Computed values

## Hf₅Te₄ (110)/GdTaO₄ (001) stack
r2SCAN+rVV10 results
remark: this method failed a lab check: work of separation
ideal work of separation (W_sep): 0.89 J/m2

## amorphous Ba0.5Zn0.5O0.73N0.18 on GaN
dielectric-dependent PBE0 results
remark: a learned potential made the glass
computed dielectric film band gap (E_g): 3.151 eV

## R-3m Ca2PI(0001) on F-43m InAs(111)A
r2SCAN+rVV10 results
ideal work of separation (W_sep): 0.42 J/m2
closest atomic contact across the interface: 2.85 Å
interfacial dipole: 0.82 eV

## β-Ga₂O₃/β-Al₀.₂₅In₀.₅Ga₁.₂₅O₃, (010) orientation, at the in-plane lattice constant of β-Ga₂O₃
a dielectric-dependent hybrid + SOC results
remark: this method failed a lab check: barrier for holes
valence band offset ΔE_v (positive if lower in β-Al₀.₂₅In₀.₅Ga₁.₂₅O₃): -0.153 eV